Simulation summary

SevenNet-0 (machine-learned potential) predicts that Sr5SnSe6 [C2/m] has an average volume per atom of 30.9 A^3/atom.
GGA-PBEsol gives Cu3Ga [#59] an average volume per atom of 12.2 A^3/atom.
GGA-PBEsol gives CaMg5Al2 [C2/m] an average volume per atom of 22.8 A^3/atom.
r²SCAN predicts that Ag2HgGeTeS3 [#1] has an average volume per atom of 25.0 A^3/atom.
GGA-PBEsol predicts that BaGaAlSeS3 [#39] has an average volume per atom of 25.7 A^3/atom.
HSE gives Mg3SnSTe2Se [#8] an average volume per atom of 24.6 A^3/atom.
HSE predicts that CsAlC2O6 [#2] has an average volume per atom of 13.2 A^3/atom.
r²SCAN predicts that Ag2Al [#12] has an average volume per atom of 16.6 A^3/atom.